We ran HSE06 on tetragonal TiZrPb$_2$O$_6$ (P4/mmm) and found that its theoretical minimum direct energy gap is 2.872 eV.